r²SCAN predicts that tetragonal CaY2MgO (P4/mmm) has an average Bader charge of Ca of 1.21 e, an average Bader charge of Y of 0.83 e, an average Bader charge of Mg of -1.28 e and an average Bader charge of O of -1.59 e.
r²SCAN predicts that tetragonal Y4RuIr3 (I4/mmm) has an average Bader charge of Y of 1.65 e, an average Bader charge of Ru of -1.29 e and an average Bader charge of Ir of -1.77 e.